According to r2SCAN+U, BaV$_{10}$O$_{17}$ (space group C2/c) has a r²SCAN+U fraction of the positive part of CTE(300 K) compensated by modes with γ$_{i}$ < 0 of 0.00 % and an average linear thermal expansivity at T = 300 K from a full QHA calculation with r2SCAN+U of 6.5 ×10⁻⁶ K⁻¹.
According to r2SCANh, YSc$_{2}$N$_{3}$ (space group P$\bar{3}$m1) has a ΔE$_{f}$ of -2.07 eV per atom.